[PBE] cubic TiRu (space group Pm-3m), on the lattice of RuAl: average nearest-neighbor distance ⟨dNN⟩ = 2.601 Å, mean distance between the titanium site and the 8 closest atoms = 2.601 Å
[PBE] monoclinic AlIn₅P₆ (space group Pm), +1% biaxial strain in the (001) plane, other dimensions held: average nearest-neighbor distance ⟨dNN⟩ = 2.525 Å, shortest In–neighbor distance in the first coordination shell = 2.568 Å, maximum distance from In to its first-shell neighbors = 2.641 Å
[PBEsol] MoTaW2 (space group Cmm2), on the lattice of TiTaW2: average nearest-neighbor distance ⟨dNN⟩ = 2.729 Å, mean distance between the molybdenum site and the 14 closest atoms = 2.942 Å
[PBE] cubic LAO (space group Pm-3m), +4.5% biaxial strain in the (111) plane, other dimensions held: average nearest-neighbor distance ⟨dNN⟩ = 2.122 Å, shortest O–neighbor distance in the first coordination shell = 1.967 Å, maximum distance from O to its first-shell neighbors = 1.967 Å
[PBEsol] tetragonal NbZrPb₂O₆ (space group P4/mmm), +2.4% uniaxial strain along [100], other dimensions held: average nearest-neighbor distance ⟨dNN⟩ = 2.201 Å, shortest Pb–neighbor distance in the first coordination shell = 2.893 Å, maximum distance from Pb to its first-shell neighbors = 2.962 Å
[PBEsol] VTiCN (space group R3m), +2% uniaxial strain along [1-100], other dimensions held: average nearest-neighbor distance ⟨dNN⟩ = 2.079 Å, shortest Ti–neighbor distance in the first coordination shell = 2.107 Å, maximum distance from Ti to its first-shell neighbors = 2.140 Å
[PBEsol] orthorhombic Sn₂Cu₃Ag₃ (space group Pmm2), +1.5% biaxial strain in the (001) plane, other dimensions held: average nearest-neighbor distance ⟨dNN⟩ = 2.746 Å, shortest Cu–neighbor distance in the first coordination shell = 2.694 Å, maximum distance from Cu to its first-shell neighbors = 3.194 Å
[PBEsol] ZrHf3Si4 (space group Pmm2), on the lattice of ZrTi3Si4: average nearest-neighbor distance ⟨dNN⟩ = 2.616 Å, Hf-site bond distance averaged over the first neighbor shell = 2.790 Å
[PBE+D3(BJ)] orthorhombic Mo₃NbS₈ (space group Imm2), +1% biaxial strain in the (001) plane, other dimensions held: average nearest-neighbor distance ⟨dNN⟩ = 2.410 Å, shortest Nb–neighbor distance in the first coordination shell = 2.439 Å, maximum distance from Nb to its first-shell neighbors = 2.445 Å
[PBEsol] Sn3SSe2 (space group Cmmm), +2.4% shear strain between [100] and [001]: average nearest-neighbor distance ⟨dNN⟩ = 2.919 Å, shortest Se–neighbor distance in the first coordination shell = 2.938 Å, maximum distance from Se to its first-shell neighbors = 3.023 Å
[PBEsol] ScAlB2N4 (space group P3m1), on the lattice of GaAlB2N4: average nearest-neighbor distance ⟨dNN⟩ = 1.634 Å, mean distance between the scandium site and the 4 closest atoms = 1.954 Å
[PBE] KAgGeF6 (space group F-43m), on the lattice of KAgSiF6: average nearest-neighbor distance ⟨dNN⟩ = 2.013 Å, mean distance between the germanium site and the 6 closest atoms = 1.826 Å
[PBEsol] trigonal NbGaRb₄F₁₂ (space group P-3m1), on the lattice of Rb4GaVF12: average nearest-neighbor distance ⟨dNN⟩ = 2.093 Å, mean distance between the niobium site and the 6 closest atoms = 1.904 Å
[rev-vdW-DF2] trigonal Ge₂BiGaTe₅ (space group P3m1), -4.5% biaxial strain in the (0001) plane, other dimensions held: average nearest-neighbor distance ⟨dNN⟩ = 2.874 Å, shortest Ga–neighbor distance in the first coordination shell = 2.730 Å, maximum distance from Ga to its first-shell neighbors = 3.012 Å
[PBEsol] cubic PbInPtCu (space group F-43m), on the lattice of LiPtInPb: average nearest-neighbor distance ⟨dNN⟩ = 2.904 Å, mean distance between the copper site and the 8 closest atoms = 2.904 Å
[PBE] rhombohedral Hf₂CSi (space group R-3m), +2% biaxial strain in the (0001) plane, other dimensions held: average nearest-neighbor distance ⟨dNN⟩ = 2.443 Å, shortest Si–neighbor distance in the first coordination shell = 2.834 Å, maximum distance from Si to its first-shell neighbors = 2.834 Å